First-principles data

compound	space group	system	functional	calculated Eg [eV]	expt.
Zn2Mg2SSe3	R3m, no. 160	-	r²SCAN+D3(BJ)+SOC	2.12	-
AlBiO3	Cm, no. 8	lattice fixed to that of BiGaO3	HSEsol	3.49	-
zinc tin antimonide (ZnSnSb2)	R3m, no. 160	-	AM05	0.00	ZnSnSb2 (chalcopyrite, I-42d): band gap 0.4 eV (298 K)
Al7P2As3Sb2	R3m, no. 160	biaxially strained by +1.5% in the (10-10) plane	PBE0-1/3	1.90	-